Simulation summary

| compound | space group | functional | bulk modulus [GPa] |
|---|---|---|---|
| HfZrCN | P4/mmm | PET-MAD-S 1.6 (machine-learned potential) | 211 |
| Ga4TeSe2S | R3m | LDA | 32 |
| CdHgZnSe3 | P3m1 | PBEsol | 55 |
| Li2Sn2O5 | Ccc2 | SevenNet-l3i5 (machine-learned potential) | 46 |
| Ga4Te3Se | P3m1 | PET-OMAD-S+D3(BJ) (machine-learned potential) | 36 |
| GeSn | Fm-3m | r²SCAN | 65 |
| LiY3Pd2Mg2 | R-3m | PET-OMat-S (machine-learned potential) | 43 |
| Ba2LaTaO6 | Fm-3m | PBEsol | 136 |